First-principles data

* transition state of the gas-phase reaction CoCp(CO)2 + Si(OH)(OSiH3)3 → Co(OH)(CO)2 + Si(OSiH3)3(cyclo[CHCHCHCHCH]), triplet path; second reactant: a molecular model of a lone silanol; surface modeled: silica: ωB97X-D3(BJ) (remark: another of the model's groups binds in the highest saddle, which may lie too low) magnitude of the imaginary frequency 148 cm-1, Co-O distance (additional bond between the two reactants) 2.25 Å, Co-O Mayer bond order (additional bond between the two reactants) 0.19, C-Si distance (additional bond between the two reactants) 2.70 Å, C-Si Mayer bond order (additional bond between the two reactants) 0.19, total Hirshfeld charge on the first reactant's atoms 0.12 e
* the transition state of the gas-phase reaction Mo((CH3)3CN)2(N(CH3)2)2 + SiH3OH → Mo((CH3)3CN)2(N(CH3)2)(OSiH3) + HN(CH3)2, singlet path; second reactant: a molecular model of a lone silanol, in its smallest model; surface modeled: silica: ωB97X-D3(BJ) magnitude of the imaginary frequency 713 cm-1, total Hirshfeld charge on the first reactant's atoms 0.23 e
* the transition state of the gas-phase protolysis SiCl(CH3)(OH)2 + H2O → SiCl(OH)3 + CH4, singlet path: ωB97X-D3(BJ) magnitude of the imaginary frequency 1171 cm-1, Si-H distance (additional bond between the two reactants) 1.78 Å, Si-H Mayer bond order (additional bond between the two reactants) 0.16, total Hirshfeld charge on the first reactant's atoms -0.04 e
* transition state of the gas-phase protolysis Nb(N(CH3)2)5 + H2O2 → Nb(N(CH3)2)4(OOH) + HN(CH3)2, singlet path: ωB97X-D3(BJ) magnitude of the imaginary frequency 800 cm-1, total Hirshfeld charge on the first reactant's atoms 0.12 e